r2SCAN+rVV10 run on amorphous Al2O3 surface bearing 7.2 OH groups per nm², reaction O-H* + Mo(PhEt)2 → O-Mo(PhEt)(PhEt·H)* (Mo(PhEt)2 = bis(ethylbenzene)molybdenum) at a full inhibitor layer of ethanol (bound by EtOH + OH* → C2H5O* + H2O; 5.4 per nm²), less one molecule per cell,, 1.11 nm² surface unit cell (remark: a spectator ligand has slipped on or left its metal; an unconfirmed saddle; one patch of a glass that a learned potential made; the slab has a lower form) finished: reacting H-C distance at the transition state = 1.81 Å, reacting Mo-O distance at the transition state = 2.44 Å, reacting O-H distance at the transition state = 1.51 Å, reacting Mo-C distance at the transition state = 2.20 Å
r2SCAN+rVV10 run on amorphous SiO2 surface bearing 4.1 OH groups per nm², reaction O-H* + RuCp2 → O-Ru(C5H5)* + CpH (RuCp2 = bis(cyclopentadienyl)ruthenium) at a full inhibitor layer of butylphosphonic acid (bound by BuPO3H2 + OH* → PC4H10O3* + H2O; 3.4 per nm²), less one molecule per cell,, 1.45 nm² surface unit cell (remark: an unconfirmed saddle; one patch of a glass that a learned potential made; the slab has a lower form) finished: reacting H-C distance at the transition state = 1.14 Å, reacting Ru-O distance at the transition state = 2.98 Å, reacting O-H distance at the transition state = 1.65 Å, reacting Ru-C distance at the transition state (shortest of 5) = 2.18 Å, reacting Ru-C distance at the transition state (longest of 5) = 2.42 Å